DFT results

the aqueous cleavage of the W-O bond of WO2(OH)-OWO2OH (a cluster model of WO3) by acetic acid, 3 further explicit waters, etchant at 1 mol/L, a path on which the metal first binds the new group by r2SCAN-D4/SMD//B3LYP-D4 (remark: this method missed its lab check; no saddle was found, so a constrained structure stands in for it; includes the metal's uptake of water; the metal may hold too few waters; forms with a further bridge, which can be much lower, were left out) → ΔG(TS3, W–O cleavage) vs. separated reactants at 25 °C 11.1 kJ/mol
the aqueous cleavage of the Ge-N bond of Ge(OH)3-NHGe(OH)3 (a cluster model of the oxidised surface of a nitride of Ge) by F⁻, 3 further explicit waters, etchant at 1 mol/L, associative path by LC-ωPBE-D3(BJ)/SMD//B3LYP-D4 (remark: this method missed its lab check; in ωB97M-V/SMD it lies below a neighboring minimum, so is no barrier from that side) → ΔG‡ for H transfer via TS3 measured from the separated reactants at 25 °C 34.4 kJ/mol
cleavage of the Si–Sn bond by aqueous HF2⁻ in the SiH2(OH)-SnH3 cluster model of SiGeSn, 3 additional explicit water molecules, 1 M etchant, direct pathway without adduct formation by PBE0-D3(BJ)/SMD//B3LYP-D4 (remark: this method missed its lab check; in ωB97M-V/SMD it lies below a neighboring minimum, so is no barrier from that side) → ΔG‡ for H transfer via TS3 measured from the separated reactants at 25 °C -5.7 kJ/mol
OH⁻-induced rupture of the Si–Si bond in the model SiGe cluster SiH(GeH3)2-SiH3 in water, associative pathway, 3 additional explicit waters, etchant concentration 1 mol/L by ωB97M-V/SMD//B3LYP-D4 (remark: this method missed its lab check; in ωB97M-V/SMD it lies below a neighboring minimum, so is no barrier from that side) → ΔG‡ for H transfer via TS3 measured from the separated reactants at 25 °C 41.3 kJ/mol
aqueous cleavage of the Si-O bond of Si(OH)-O at a corner of the prism Si6O9, on the edge between its two triangles, whose other corners bear H (a cluster model of SiO2) by acid hydrolysis with H3O⁺, associative pathway, 3 additional explicit waters, etchant concentration 1 mol/L by ωB97M-V/C-PCM//B3LYP-D4 (remark: this method missed its lab check; in ωB97M-V/SMD it lies below a neighboring minimum, so is no barrier from that side; probably too high, as the hydronium must stay beside the bond) → Gibbs free energy change from the isolated reactants to the third transition state (coupled Si-O cleavage and H transfer) at 25 °C 96.2 kJ/mol
HF-mediated Si–N bond breaking with H3O⁺ participation in the Si(NHSiH3)2F-NHSiH3 cluster model of SiN_x in aqueous media, associative mechanism, 3 additional explicit waters, preformed etchant complex at 1 mol/L by LC-ωPBE-D3(BJ)/SMD//B3LYP-D4 (remark: this method missed its lab check) → G_rel of the 3rd TS (Si-O bond-forming step, T = 25 °C, zero at separated reactants) -12.5 kJ/mol, G(INT4, adduct) − G(separated reactants) at 25 °C -52.9 kJ/mol, Gibbs energy change from the separated reactants to the fifth intermediate (adduct) at 25 °C -38.0 kJ/mol, ΔG‡ of TS5 measured from the separated reactants (2 H transfers, 25 °C) -29.8 kJ/mol, ΔG(isolated reactants → adduct IM6) at 25 °C -79.9 kJ/mol, G(TS6, Si-N breaking) − G(separated reactants) at 25 °C -36.1 kJ/mol
Si-O hydrolysis aided by H2NCH2CH2NH2 (aqueous, SiO2 modeled as the cluster Si(OSiH3)F2-OSiH3), associative pathway, 3 additional explicit waters, etchant concentration 1 mol/L by LC-ωPBE-D3(BJ)/SMD//B3LYP-D4 (remark: this method missed its lab check; in ωB97M-V/SMD it lies below a neighboring minimum, so is no barrier from that side) → ΔG‡ for H transfer via TS3 measured from the separated reactants at 25 °C -24.3 kJ/mol
aqueous cleavage of the Si-N bond of Si(OH)3-N(SiH3)2 (a cluster model of silicon nitride) by NH2OH (by its O), associative pathway, 3 additional explicit waters, etchant concentration 1 mol/L by LC-ωPBE-D3(BJ)/SMD//B3LYP-D4 (remark: this method missed its lab check; in ωB97M-V/SMD it lies below a neighboring minimum, so is no barrier from that side) → ΔG(TS3, Si–N cleavage) vs. separated reactants at 25 °C 63.0 kJ/mol